BCl3 on Si(111) terminated by one OH group per surface Si atom, coverage 0.87 per nm², intact; HSE06-D3//r2SCAN+rVV10 (remark: not checked against measurements; an idealized termination; a bond of the surface opens); adsorption energy (negative if bound) -1.09 eV
SiHCl3 adsorbed on Si-terminated PtSi(011) (axes b < a < c) carrying 6.3 preadsorbed Cl per nm², 1.58 nm² cell; r2SCAN+rVV10//rev-vdW-DF2 (remark: the same calculation in rev-vdW-DF2 missed its lab check on clean surfaces); adsorption energy (negative if bound) -0.35 eV; change in adsorption energy from the clean surface (positive if weaker) 0.07 eV